Calculated properties

We ran LAK on the Al_Hf substitutional defect in the TiN(001)/m-HfO₂(010)/TiN(001) heterostructure with 7.5 O/nm² in excess (monoclinic HfO₂ region, 10.8 Å away from the last atomic plane of the electrode at interface 2, bonded to 7×O, 9.4×10¹³ cm⁻²) (remark: one site in one model) and found that its defect charge state with E_F aligned to the electrode Fermi level is -1 e, its Bader electrons gained by the electrode from the defect is -0.37 and its net atomic charge of Al from Bader analysis is 2.60 e. When V_O in TiN(001)/m-ZrO₂(010)/TiN(001) with 5.5 additional O/nm² (monoclinic ZrO₂ region, 6.7 Å away from the last atomic plane of the electrode at interface 1, bonded to 3×Zr, 9.2×10¹³ cm⁻²) is calculated with HSE06 (remark: one site in one model), the defect charge state with E_F aligned to the electrode Fermi level is 2 e, the Bader electrons gained by the electrode from the defect is 0.76 and the nearest Zr-Zr distance spanning the vacancy is 3.60 angstrom. We ran LAK on an O vacancy in a stack of monoclinic HfO2(010) between Mo(110) electrodes (7.1 Å from the electrode's outer plane at interface 2, in the monoclinic HfO2, at a site bonded to 3 Hf, 9.4×10¹³ per cm²) (remark: one site in one model) and found that its defect charge state with E_F aligned to the electrode Fermi level is 0.00 e and its Bader electrons gained by the electrode from the defect is 0.02.